DFT results

* non-crystalline SiO2 with 4.1 surface OH groups per square nanometer, reaction MoF6 → MoF5* + F* at a full inhibitor layer of trimethoxy(propyl)silane (bound by Si(nPr)(OMe)3 + H* → SiC5H13O2* + CH4O; 2.8 per nm²), less one molecule per cell,, 1.45 nm² cell, gas at 10 Pa: transition-state theory on r²SCAN+rVV10 (remark: not checked against measurements; a product has no bond to the surface, and might desorb; an unconfirmed saddle; one patch of a glass that a learned potential made; the product can fall back, so it assumes a further step that takes 1 s; the slab has a lower form; with estimated vibrations) log10 of the net rate per site in s⁻¹ at 250 °C, ignoring competing reactions -2.5, log10 of the net rate per site in s⁻¹ at 400 °C, ignoring competing reactions -4.0, log10 of the net rate per site in s⁻¹ at 550 °C, ignoring competing reactions -5.7